Calculated properties

At the HSE06+D3 level, LiGeN (space group R3m) shows a cell volume per atom of 11.6 Å^3/atom.

According to DFT-r2SCAN, Sr2Ga2O5 (space group Pbca, no. 61) has a B0 of 80 GPa.

At the r²SCAN+rVV10 level, Sr3La2Ge2S4 (space group R-3m) shows a cell volume per atom of 26.0 Å^3/atom.

At the DFT-r2SCAN level, Hf3Al7Si2 (space group I-4m2, no. 119) shows a B0 of 121 GPa.

At the DFT-r2SCAN level, WRu3 (space group P6_3/mmc, no. 194) shows a crystal density of 14.40 g cm⁻³, an energy above the lowest-energy combination of other phases of -3 meV/atom, a cohesion energy of 6.77 eV per atom and a D(EF) of 1.00 per eV per atom.

At the DFT-HSE06 level, chernovite (yttrium arsenate) shows a theoretical smallest direct gap of 6.11 eV.

At the Boltzmann equation in r²SCAN level, ZnAl2SnSb4 (space group I-42m, no. 121) (temperature: 300) shows a directionally averaged lattice thermal conductivity κL at 300 K from the r2SCAN phonon BTE of 20.69 W m-1 K-1, a smallest principal value of the lattice thermal conductivity tensor at 300 K from the Boltzmann transport equation with r²SCAN of 19.21 W m-1 K-1, a highest-to-lowest directional ratio of lattice thermal conductivity κl at 300 K obtained by solving the BTE with r2SCAN force constants of 1.12, a mean phonon Γ/ω at 300 K (r2SCAN BTE) of 0.50 % and a relative coherence contribution to the lattice thermal conductivity at 300 K (BTE, r2SCAN) of 0.35 %.

According to r²SCAN+U, Mn3NF3 (space group Pm-3m, no. 221) has a maximum atomic magnetic moment μ_max of 4.26 μB, a Js of 0.00 T and a magnetic energy difference ΔE = E_other − EFM (lowest-energy other order) of -76 meV per magnetic atom.

At the the Boltzmann equation for a metal (r²SCAN, scaled by Ziman's formula, with PBEsol's spin-orbit correction) level, Y2BiTe2 (space group P4/nmm, no. 129) (spin-orbit: if heavy) shows a r2SCAN Ziman electron-phonon resistivity at 77 K, SOC-corrected where applicable of 5.62 micro-ohm cm.

At the DFT-r2SCAN level, a (1 0 -1)-oriented surface of Hf2TiNb3O9N3 (space group P2_1, no. 4) shows a surface energy σ of 1.43 J m⁻².

According to r²SCAN+rVV10, In3SbTe2 (space group Immm) has a total magnetic moment per atom of 0.00 μB per atom.

At the DFT-r2SCAN level, MgZnSc6Ti8N16 (space group P222, no. 16) shows a B0 of 246 GPa.

According to DFT-r2SCAN, PbLaBi3Nb2O11Te (space group C2/m, no. 12) has a ΔHf of -2.19 eV per atom.

According to r²SCAN+rVV10, Au2SbAsTe2 (space group P2_1, no. 4) has a B0 of 37 GPa.

At the r²SCAN's bands with HSE06's correction to the gap (with spin-orbit coupling) level, Pd3SnO8 (space group P2_1/c, no. 14) (temperature: 900, carriers: electrons, doping: 19) shows a theoretical Eg^SOC of 1.75 eV.

At the DFT-r2SCAN level, a (0001)-oriented surface of MgNi3O7 (space group P6_3, no. 173) (no spin) (remark: may be polar) shows a surface energy σ of 0.35 J m⁻².

At the r²SCANh, of the electrons alone, at long wavelengths level, CdGaAlSiAs4 (space group I-4) shows a Δn of 0.000 and a refraction index of 3.182.

At the r²SCAN+U level, Mg4NiO5 (space group R-3m, no. 166) (remark: the magnetic order is undecided) shows a maximum atomic magnetic moment μ_max of 1.69 μB, a Js of 0.25 T and a magnetic energy difference ΔE = E_other − EFM (lowest-energy other order) of 0.0 meV per magnetic atom.

At the r²SCAN, from the optical spectrum level, Pd4ZnAl3 (space group I4/mmm, no. 139) shows a free-carrier plasma energy of 8.09 eV.

At the r²SCANh level, NaF (sodium fluoride) (space group P6_3/mmc, no. 194) shows a theoretical smallest direct gap of 8.27 eV, a crystal density of 2.89 g cm⁻³ and an energy above the lowest-energy combination of other phases of 46 meV/atom. When NaF (NaCl structure, Fm-3m) is measured, the band gap is 12.0 eV (approximate value). When NaF (phase not stated) is measured, the density is 2790 kg/m³ (single crystal, cubic m3m).

At the Boltzmann equation in r²SCAN+U, with Tl's mass set to 132.9 level, TlV3O8 (space group P21/m) (temperature: 300, mass of: Tl, mass: 132.9) shows an off-diagonal fraction of the phonon thermal conductivity at 300 K in an r2SCAN+U BTE calculation with the mass of one atomic species changed of 30.43 %, a 4ph share of the total scattering rate of heat-carrying phonons at 300 K (r2SCAN+U phonon BTE, mass substitution on one element) of 14.6 %, a phonon mean free path at 50% cumulative lattice thermal conductivity at 300 K (BTE, r2SCAN+U, one element's mass changed) of 1.6 nm, a κL along a at 300 K (r2SCAN+U BTE, one element's mass changed) of 1.43 W m-1 K-1, a b-axis lattice thermal conductivity κl at T = 300 K from Boltzmann transport theory in r2SCAN+U, with one element assigned a different mass of 1.39 W m-1 K-1 and a c-axis lattice thermal conductivity at 300 K from the Boltzmann transport equation in r2SCAN+U with the atomic mass of one element modified of 0.49 W m-1 K-1.

According to r²SCAN+rVV10, a (0 1 1)-oriented surface of Cs2Au3 (space group Immm, no. 71) has a surface energy σ of 0.43 J m⁻².

At the DFT-r2SCAN level, ZnBe31O32 (space group P-43m) shows a total magnetic moment per atom of 0.00 μB per atom.

At the r²SCAN+rVV10 level, AuSi2P3 (space group Cc, no. 9) shows a crystal density of 5.06 g cm⁻³, an energy above the lowest-energy combination of other phases of 22 meV/atom and a cohesion energy of 4.18 eV per atom.